alpha-quartz SiO2 [P3221], B on Si's site next to N on O's site, charge 0, spin 1, about C1 symmetry, nucleus: O with 1 B at 1.43 Å and 1 Si at 1.61 Å, 2.34 Å from the atom with the most spin / PBEsol on HSE06 geometries (remark: the ground state is unsure; HSE06, which gave the structure, may spread the hole too far) / isotropic hyperfine parameter a for ¹⁷O: -11.8 MHz / anisotropic part b of the ¹⁷O hyperfine interaction (A∥ = a_iso + 2b): -11.3 MHz / ¹⁷O quadrupole coupling constant: -5.24 MHz / net unpaired spin inside the atomic Voronoi polyhedron: 0.146 electrons
monoclinic zirconium dioxide [P21/c, monoclinic], La on the Zr site (La_Zr), charge +1, spin 1, about C1 symmetry, nucleus: O with 1 O at 2.11 Å and 4 Zr at 2.22 to 2.45 Å, 2.11 Å from the atom with the most spin / PBEsol on HSE06 geometries (remark: a lower, rearranged state exists) / isotropic hyperfine parameter a for ¹⁷O: -25.4 MHz / anisotropic part b of the ¹⁷O hyperfine interaction (A∥ = a_iso + 2b): -30.3 MHz / ¹⁷O quadrupole coupling constant: -5.71 MHz / net unpaired spin inside the atomic Voronoi polyhedron: 0.389 electrons